DFT results

Q: What does r2SCAN+rVV10 give for Tl2MgSnSe4 (space group #132)?
A: The ρ is 6.38 g/cm3, the energy above the convex hull of competing phases is 41 meV/atom and the E_coh is 3.29 eV/atom.

Task: estimate the DFT (r2SCAN) result for TaCoRhAl (space group #216).
Answer: mean atomic volume 14.1 A^3/atom

Q: What does DFT (r2SCAN) give for URu2Si2 (space group #139) (without spin polarization)?
A: The formation energy from the elements is -0.70 eV/atom.

Q: What does DFT (r2SCAN) give for Ni2BeAl (space group #123)?
A: The ρ is 6.20 g/cm3, the energy above the convex hull of competing phases is 46 meV/atom, the E_coh is 4.70 eV/atom and the electronic DOS g(EF) is 0.47 per eV per atom.

Task: estimate the r2SCAN+U result for LaBiMn2O6 (space group Cc).
Answer: formation energy from the elements -2.33 eV/atom

Q: What does the RPA on formation and cohesion (on PBEsol's orbitals) give for orthorhombic Ni3Sb?
A: The energy of formation from the elements within the RPA is -0.15 eV/atom.
When Ni3Sb (Pmmn) is measured, the formation enthalpy is -75.3 kJ/mol (δ).

Q: What does r2SCAN+rVV10 give for RbFeSBr2 (space group #57)?
A: The ρ is 3.66 g/cm3, the energy above the convex hull of competing phases is 44 meV/atom and the E_coh is 3.51 eV/atom.

Q: What does hybrid DFT (HSE06) give for wurtzite AlN (space group #186)?
A: The computed energy band gap is 5.60 eV.
In the lab, it shows a band gap of 6.1 eV.

Q: What does DFT (PBE) give for Li2AlCrS4 (space group P-3m1)?
A: The mean atomic volume is 15.9 A^3/atom.

Task: estimate the DFT (r2SCAN) result for YNiSn (space group P-62m).
Answer: formation energy from the elements -0.68 eV/atom

Task: estimate the r2SCAN+U result for Fe6O5Cl8 (space group #8).
Answer: formation energy from the elements -1.29 eV/atom

Task: estimate the G₀W₀@r2SCAN, before the exciton result for Na4P2Se6 (space group #64).
Answer: one-shot GW bandgap before subtracting the exciton binding energy 3.78 eV

Task: estimate the hybrid DFT (HSE06) result for BaCuSeF (space group #129).
Answer: computed energy band gap 2.53 eV
Experiment gives it a band gap of 3.0 eV (P4/nmm, 298 K, bulk, undoped).

Task: estimate the DFT (PBE) result for MoIr3 (space group #194).
Answer: bulk modulus K 340 GPa

Task: estimate the r2SCAN+rVV10 result for AcPtBi (space group F-43m).
Answer: net spin moment 0.00 μB per atom

Task: estimate the DFT (r2SCAN) result for ScRhP (space group #189).
Answer: formation energy from the elements -1.39 eV/atom

Q: What does DFT (r2SCAN) give for CeThNi4Al2 (space group #187)?
A: The mean atomic volume is 17.1 A^3/atom.

Task: estimate the DFT (r2SCAN) result for NaInSeS (space group #160).
Answer: mean atomic volume 22.5 A^3/atom

Q: What does DFT (r2SCAN) give for LiLaSnP2 (space group #36)?
A: The mean atomic volume is 24.2 A^3/atom.

Q: What does r2SCAN+D4 give for GeOS (space group #26)?
A: The ρ is 3.15 g/cm3 and the energy above the convex hull of competing phases is 73 meV/atom.

Task: estimate the r2SCAN+rVV10 result for NaSbTe2 (space group #166).
Answer: formation energy from the elements -0.53 eV/atom

Task: estimate the hybrid DFT (HSE06) result for K2FeH5 (space group C2/m).
Answer: computed minimum direct band gap 2.90 eV

Task: estimate the DFT (r2SCAN) result for VCr2Ge (space group #131).
Answer: ρ 7.42 g/cm3, energy above the convex hull of competing phases 44 meV/atom, E_coh 4.02 eV/atom and electronic DOS g(EF) 0.49 per eV per atom

Task: estimate the r2SCAN+rVV10 result for SnTe2S6 (space group #205).
Answer: net spin moment 0.00 μB per atom

Q: What does DFT (PBE) give for Li3PrBi2 (space group #164) (remark: 4f moments left out)?
A: The net spin moment is 0.00 μB per atom.

Task: estimate the r2SCAN+U result for monoclinic FePO4 (space group P21/c).
Answer: ρ 2.99 g/cm3 and energy above the convex hull of competing phases 8 meV/atom
When it is measured, the density is 3.049 g/cm³ (γ, crystal structure).

Task: estimate the DFT (r2SCAN) result for SrSb2O6 (space group P63/mcm).
Answer: formation energy from the elements -2.08 eV/atom

Task: estimate the r2SCAN+rVV10 result for half-Heusler MnPtSn (space group #216).
Answer: net spin moment 1.31 μB per atom
In experiments on it, the saturation moment per atom is 1.14 μB (C1b).

Q: What does DFT (r2SCAN) give for MnClF2 (space group #123)?
A: The net spin moment is 1.00 μB per atom.

Q: What does DFT (r2SCAN) give for GdBiCr2O6 (space group #26)?
A: The computed energy band gap is 2.50 eV.

Q: What does DFT (r2SCAN) give for TiCrAl6 (space group #123)?
A: The mean atomic volume is 15.1 A^3/atom.

Task: estimate the DFT (PBE) result for VOF2 (space group Fdd2).
Answer: largest site-resolved magnetic moment 0.70 μ_B, magnetisation μ0M 0.17 T and E(lowest non-FM order) − E(FM) 3 meV per magnetic atom